{"formula": "rhombohedral AlAsCuI", "sg": "R3m", "case": "2D form, 2 monolayers", "xc": "PBE+D3(BJ)", "density of states within about 0.2 eV of the Fermi level [states/eV per atom]": 0.357}
{"formula": "tetrataenite (FeNi)", "case": "(110) face, film 10.7 angstroms in thickness", "xc": "PBE", "density of states within about 0.2 eV of the Fermi level [states/eV per atom]": 0.862, "largest spin moment on one atom [μB]": 2.961}
{"formula": "Rb2PdAgF6", "sg": "I4/mmm", "case": "(100) surface, 12.2 Å film", "xc": "r2SCAN", "density of states within about 0.2 eV of the Fermi level [states/eV per atom]": 0.351}
{"formula": "tetragonal InNbNi2", "sg": "P4/mmm", "xc": "PBEsol", "density of states within about 0.2 eV of the Fermi level [states/eV per atom]": 0.738, "mean Fermi velocity [10⁵ m/s]": 3.066}
{"formula": "tetragonal Si2Zr3", "sg": "P4/mbm", "xc": "LDA", "density of states within about 0.2 eV of the Fermi level [states/eV per atom]": 0.770}
{"formula": "cubic HfW", "sg": "Pm-3m", "xc": "r2SCAN", "density of states within about 0.2 eV of the Fermi level [states/eV per atom]": 1.480, "mean Fermi velocity [10⁵ m/s]": 5.266}
{"formula": "tetragonal AsCoLi (001)", "sg": "P4/nmm", "case": "film 6.1 angstroms in thickness", "xc": "LDA", "density of states within about 0.2 eV of the Fermi level [states/eV per atom]": 0.881}
{"formula": "monoclinic Ag2CuSn", "sg": "Pm", "xc": "optB88-vdW", "density of states within about 0.2 eV of the Fermi level [states/eV per atom]": 0.269}
{"formula": "Sn2Pb3Si3", "sg": "P3m1", "xc": "r2SCAN", "remark": "doubtful", "density of states within about 0.2 eV of the Fermi level [states/eV per atom]": 0.266}
{"formula": "tetragonal Au3Pd", "sg": "I4/mmm", "xc": "r2SCAN", "density of states within about 0.2 eV of the Fermi level [states/eV per atom]": 0.298, "mean Fermi velocity [10⁵ m/s]": 9.951}
{"formula": "titanium", "case": "slab cut parallel to the (001) plane, about 12 Å thick, with silver in place of the outermost titanium", "xc": "PBEsol", "density of states within about 0.2 eV of the Fermi level [states/eV per atom]": 1.171}
{"formula": "hexagonal CGe3 (11-20)", "sg": "P-6m2", "case": "film 3.6 angstroms in thickness", "xc": "PBE+D3(BJ)", "remark": "doubtful", "density of states within about 0.2 eV of the Fermi level [states/eV per atom]": 0.385}
{"formula": "rhombohedral Sb", "sg": "R-3m", "case": "(11-20) surface, 8.8 Å film", "xc": "PBEsol+D3(BJ)", "remark": "doubtful", "density of states within about 0.2 eV of the Fermi level [states/eV per atom]": 0.186}
{"formula": "monoclinic ordered TiSi0.5Ge0.5 (100)", "sg": "C2/m", "case": "film 8.7 angstroms in thickness", "xc": "LDA", "density of states within about 0.2 eV of the Fermi level [states/eV per atom]": 0.770}
{"formula": "orthorhombic ordered Zr0.5Ti0.5Si2", "sg": "F222", "xc": "RPBE", "density of states within about 0.2 eV of the Fermi level [states/eV per atom]": 0.357}
{"formula": "orthorhombic Ag2NiSn (100)", "sg": "Pmn21", "case": "film 9.1 angstroms in thickness", "xc": "r2SCAN", "remark": "doubtful", "density of states within about 0.2 eV of the Fermi level [states/eV per atom]": 0.543}
{"formula": "orthorhombic GeSiW (100)", "sg": "Cmmm", "case": "film 7.0 angstroms in thickness", "xc": "PBE", "density of states within about 0.2 eV of the Fermi level [states/eV per atom]": 0.684}
{"formula": "AgAl", "sg": "R-3m", "case": "(11-20) surface, 5.9 Å film", "xc": "PBE", "density of states within about 0.2 eV of the Fermi level [states/eV per atom]": 0.315}
{"formula": "rock-salt lanthanum phosphide (110)", "case": "film 12.7 angstroms in thickness", "xc": "PBEsol", "remark": "doubtful", "density of states within about 0.2 eV of the Fermi level [states/eV per atom]": 0.179}
{"formula": "hexagonal Ag3In (11-20)", "sg": "P-6m2", "case": "film 9.2 angstroms in thickness", "xc": "LDA (VWN)", "density of states within about 0.2 eV of the Fermi level [states/eV per atom]": 0.348}
{"formula": "fcc cobalt (001)", "case": "film 8.7 angstroms in thickness", "xc": "PBEsol", "density of states within about 0.2 eV of the Fermi level [states/eV per atom]": 1.163, "spin polarisation near the Fermi level [%]": -74.47, "largest spin moment on one atom [μB]": 1.887}
{"formula": "tetragonal Al2NiRu (110)", "sg": "P4/mmm", "case": "film 6.3 angstroms in thickness", "xc": "r2SCAN", "density of states within about 0.2 eV of the Fermi level [states/eV per atom]": 0.446}
{"formula": "monoclinic CoFe", "sg": "P21/m", "xc": "WC", "density of states within about 0.2 eV of the Fermi level [states/eV per atom]": 0.904, "mean Fermi velocity [10⁵ m/s]": 3.298, "spin polarisation near the Fermi level [%]": -62.20, "largest spin moment on one atom [μB]": 2.558, "observed": "Fe0.5Co0.5 (B2, Pm-3m): ordered moment 3 μB (for Fe, ordered alloy, approximate value, polarised neutron diffraction)"}
{"formula": "3R-niobium diselenide", "sg": "R3m", "case": "2D form, 1-layer slab", "xc": "LDA", "remark": "doubtful: the k-mesh, or the interpolation on it, may be too coarse", "density of states within about 0.2 eV of the Fermi level [states/eV per atom]": 0.888}